{"compound": "Ca4GeS5", "space_group": "I4, tetragonal", "method": "LDA", "directional harmonic mean hole mass ⟨1/m_h*⟩⁻¹ [m_0]": 0.531}
{"compound": "Ga2Al3Sb2P3", "space_group": "Cm, monoclinic", "method": "r²SCAN", "directional harmonic mean hole mass ⟨1/m_h*⟩⁻¹ [m_0]": 0.309, "energy relative to the composition-weighted average of Ga2Al3Sb5 and Ga2Al3P5 in their Cm forms [meV atom⁻¹]": 33.98}